According to rev-vdW-DF2, Na2 S4 Se1 in P21212, no. 18 has a density of 2.42 g/cc.
According to r2SCAN meta-GGA, Ge1 O4 Ru1 in Cmmm, no. 65 has an incompressibility of 262 GPa.
According to r2SCAN meta-GGA, the As20 Hg3 Si10 Zn7(015) surface in C2, no. 5 (remark: may be polar) has a surface energy γ of 0.79 J/m2.
According to r2SCAN meta-GGA, Cu1 Ni2 Si1 in P4/mmm, no. 123 has a V/N of 10.8 Å^3/atom.
At the r2SCAN meta-GGA level, Co2 Tc4 Ti5 in Cmcm, no. 63 shows an incompressibility of 201 GPa.
According to r2SCAN meta-GGA, Li6 Nb2 O7 in P-1, no. 2 has a heat of formation of -2.44 eV/atom.
At the r2SCAN meta-GGA level, Cr1 O6 Y2 in Pnma, no. 62 shows a V/N of 13.3 Å^3/atom.
According to HSE06 hybrid DFT, InW3Re3S8 in R3 has a computed min. direct gap of 1.59 eV.